| formula | functional | remark | k_AF (T = 100 K) [W/(m·K)] | k_AF (T = 150 K) [W/(m·K)] | k_AF (T = 200 K) [W/(m·K)] | k_AF (T = 250 K) [W/(m·K)] | k_AF (T = 400 K) [W/(m·K)] | k_AF (T = 500 K) [W/(m·K)] |
|---|---|---|---|---|---|---|---|---|
| a-SiO₂-La₂O₃-ZrO₂ (molar ratio 59.4:14.3:26.3) | r2SCAN+rVV10 | a learned potential made the glass; this method failed its lab check; its conductivities tend to be low | 0.359 | 0.482 | 0.567 | 0.628 | 0.733 | 0.770 |